Computed values

formula; symmetry; system; theory; frequency of the lowest Γ-point optical mode (negative values denote imaginary frequencies) [1/cm]
NaGaAs; C2/m; -3% biaxial strain in the (001) plane; PET-OMat-S (machine-learned potential); 74.78
BiSBr; P2_1/m, No. 11; ε_biax = -0.8% in the (100) plane; MACE-MPA-0+D3(BJ) (machine-learned potential); 39.66